Simulation summary

- SnSeTe (space group C2/m), on the lattice of PtSeTe: r2SCAN+rVV10 density of states within about 0.2 eV of the Fermi level 0.272 states/eV per atom, shear modulus (Hill average) 20.38 GPa, Young's modulus (Hill average) 57.81 GPa, Poisson's ratio (Hill average) 0.418
- Co4CuAl5 (space group P4/mmm): r2SCAN density of states within about 0.2 eV of the Fermi level 0.367 states/eV per atom
- MnCo (space group R-3m): MVS (remark: not the ground state; doubtful) density of states within about 0.2 eV of the Fermi level 1.681 states/eV per atom, mean Fermi velocity 3.144 10⁵ m/s
- CaAlBr6 (space group Fm-3m): r2SCAN-L density of states within about 0.2 eV of the Fermi level 0.989 states/eV per atom